a single Pt adatom on Ag(111) with both in-plane lattice constants reduced by 3% was studied in r2SCAN+rVV10, where its d(ad–Ag), shortest, most stable site equals 2.57 angstrom, its adatom height at the lowest-energy site, relative to the outermost atom of the clean surface equals 1.93 angstrom, its Bader charge in the most favourable adsorption site equals -0.43 e and its absolute Hirshfeld spin moment of the adatom at its most stable site equals 0.00 μ_B.